Calculated properties

Al<sub>2</sub>Ba<sub>2</sub>Si<sub>2</sub>Sr (space group Immm) by r²SCAN → real permittivity ε′ at 633 nm 7.3, imaginary part of the dielectric constant at a wavelength of 633 nm 14
hexagonal OZr (space group P-62m) by r²SCAN → real permittivity ε′ at 633 nm 25, imaginary part of the dielectric constant at a wavelength of 633 nm 20
B<sub>2</sub>Rh<sub>3</sub>Tm (space group P6/mmm) by r²SCAN → real permittivity ε′ at 633 nm -1.7, imaginary part of the dielectric constant at a wavelength of 633 nm 16
BaGeIn<sub>2</sub>Pd (space group I4mm) by r²SCAN → real permittivity ε′ at 633 nm 2.9, imaginary part of the dielectric constant at a wavelength of 633 nm 22
ErCo4B (space group P6/mmm) by r²SCAN → real permittivity ε′ at 633 nm -6.0, imaginary part of the dielectric constant at a wavelength of 633 nm 24
BMgNNi (space group P4/nmm) by r²SCAN → real permittivity ε′ at 633 nm 7.5, imaginary part of the dielectric constant at a wavelength of 633 nm 10
Ga<sub>3</sub>Nb<sub>12</sub>Sn (space group Pmmm) by r²SCAN → real permittivity ε′ at 633 nm 0.43, imaginary part of the dielectric constant at a wavelength of 633 nm 28
Li4Ba (space group P63/mmc) by r²SCAN → real permittivity ε′ at 633 nm -9.8, imaginary part of the dielectric constant at a wavelength of 633 nm 4.0